Calculated properties

r2SCAN predicts that an O atom (bonded to 1 In, 1 Ga and 2 Zn; 3.03 Å from the defect) at an O vacancy holding one H (charge -1; as H on metal; the missing O was bonded to 3 In and 1 Zn; nearest metals Zn at 1.8 Å, In at 2.2 Å, In at 2.7 Å, In at 2.8 Å and In at 3.4 Å) in non-crystalline In–Ga–Zn oxide with [In]:[Ga]:[Zn] = 2:1:1 (remark: not checked against measurements; a learned potential made the glass; it may ionize in a larger cell; metals trap two of the electrons, and in HSE06 such forms are almost never as stable as charge +1; without the cell's charged background, about 0.2 eV higher per unit of positive charge; with the core hole its sign may differ) has an O 1s binding energy shift without final-state effects, relative to the O average in the defect-free film of 0.07 eV and an initial-state oxygen 1s core-electron binding energy minus that of the same atom without the defect of 0.16 eV.

LAK ΔSCF on r²SCAN geometries gives the nearest metal to an H on metal at an O vacancy holding one H (charge +1) in reduced-density amorphous InGaZnO4 (ρ = 5.53 g cm⁻³) (remark: not checked against measurements; a learned potential made the glass; without the cell's charged background, about 0.2 eV higher per unit of positive charge; some sites aren't minima in HSE06; some sites include a lasting rearrangement of the glass) an In 3d BE shift vs. the defect-free film's In mean (average of 6 In sites) of 0.24 eV, an In 3d binding energy minus its mean value in the defect-free film (minimum over 6 In sites) of -0.12 eV and an In 3d core-level binding energy shift relative to the In average in the defect-free film (maximum over 6 sites where the atom is In) of 0.56 eV.

HSE06 on r²SCAN+rVV10 geometries predicts that a vacuum-separated ZrO2 (110) slab containing 6 cation planes and constructed from the tetragonal structure (space group P42/nmc) (indexed with a = 3.6 Å, b = 3.6 Å, c = 5.2 Å, clean slab biaxially strained by -3%) (remark: not checked against measurements; it may have no barrier to the lower form; only metastable) has a surface energy γ (mean of both faces, relative to the equally strained crystal) of 1.57 J/m^2, an energy relative to the unstrained bulk monoclinic (P21/c) phase of 579.3 meV per cation and a magnitude of the vacuum-level step across the film of 0.00 eV.

r²SCAN+rVV10//rev-vdW-DF2 predicts that dissociation of adsorbed CHOH into adsorbed COH and an adsorbed H atom on Al-terminated γ-TiAl(110) (remark: not checked against measurements; the slab's lower magnetic state isn't used) has a Δ_rE for separately adsorbed species of -0.62 eV.